| Compound | Space group | Theory | Remark | Computed Eg [eV] |
|---|---|---|---|---|
| monoclinic Ag₂HgGeS₂Te₂ | C2 | DFT (LDA) | doubtful: the gap is so narrow that the bands may be crossed or inverted | 0.08 |